Computed values

Compound & System & Method & R(P-Sn) in the transition-state geometry, new bond [Å] & Transition-state interatomic distance of the H–H bond made in the reaction [Å] & R(P-H) in the transition-state geometry, bond broken [Å] & R(Sn-H) in the transition-state geometry, bond broken [Å] & Minimum possible magnitude of the imaginary frequency at the saddle point [cm-1] \\
\hline
(2×1) phase of H-covered Ge(001) & reaction PH3(g) + H* → PH2* + H2(g) (exchange with a surface group; the two bonds swap partners) at a surface Sn atom next to Ge, 2.56 nm² supercell & r2SCAN+rVV10 & 2.90 & 0.98 & 1.69 & 2.05 & 1023 \\